GGA-PBE run on SnSi3O8 (Immm), Ga substituting for Si (6-fold site), 1 in 12 finished: lattice constant a = 5.725 Å, lattice constant b = 6.165 Å, lattice constant c = 6.361 Å, mean distance from the doped site to its 6 nearest neighbours = 1.977 Å, change in volume per atom = 1.976 %